First-principles data

Task: estimate the DFT-HSE06 result for an adatom of N on free-standing monolayer 1T-ZrS2 (remark: the same atoms are lower as another defect; such sites, shapes and spins missed their lab check).
Answer: height of nitrogen above the surface atomic plane of the 2D layer (charge state 0) 0.83 Å, N Bader charge, charge state 0 -1.02 e, overall spin moment when the charge is -1 0.0 Bohr magnetons, minimum N–S distance for defect charge -1 1.65 Å, height of nitrogen above the surface atomic plane of the 2D layer (charge state -1) 0.73 Å and N Bader charge, charge state -1 -1.19 e